DFT results

We ran r2SCAN+DMFT at 600 K with a fixed double counting, paramagnetic on V8N (P4_2/mnm) and found that its DMFT gap in the paramagnetic phase is 0.0 eV, its DMFT mass enhancement is 1.25, its Sommerfeld constant per formula unit calculated within DMFT is 25.1 mJ/(mol K²), its maximum root-mean-square z component of the instantaneous local moment in DMFT is 1.84 μB and its DMFT long-time local moment along one axis in the paramagnetic state, maximum over sites is 0.19 μB.
When NbGaGe (Cmcm) is calculated with r²SCAN, the V/N is 16.3 A^3/atom.